Computed values

ordered Ga0.75Al0.25P (space group P-43m), substitutional silver on the gallium site (Ag(Ga)), atomically ordered alloy | HSE06 hybrid DFT | distance between Ag and its nearest neighbor P in the +1 charge state: 2.48 Å | off-centre displacement of the Ag atom at charge +1: 0.01 Å | distance between Ag and its nearest neighbor P in the -2 charge state: 2.44 Å | off-centre displacement of the Ag atom at charge -2: 0.01 Å
In4AsP3 (space group P-43m), interstitial Ag, an ordered alloy | HSE06 hybrid DFT | distance between Ag and its nearest neighbor P in the +1 charge state: 2.61 Å